Computed values

At the rev-vdW-DF2 level, the band of the antisymmetric Si-C stretch of CH3 bonded to Si (mixed with the rock of CH3 bonded to Si; skeletal bend at Si bonded to two C, N and O; one mode per cell) at the reacting site after the step O-H* + SiMe3(NEt2) → O-SiMe2(NEt2)* + CH4 on α-cristobalite SiO2(101) with 4.9 single silanols per nm² (1.6 nm² cell) (remark: not checked against measurements; the product may have lower forms) shows an IR intensity per cell with the field normal to the surface of 4.0 km/mol.